DFT results

When Ge2OF5 [C2/m] is calculated with r²SCAN, the electron density-of-states effective mass is 0.59 m0, the effective conduction band density of states (300 K) is 1.1e+19 cm^-3, the gap to the next-higher conduction band is 1.57 eV, the mh is 2.7 m0, the DOS effective mass m*_DOS (holes) is 7.1 m0 and the effective valence band density of states (300 K) is 4.7e+20 cm^-3.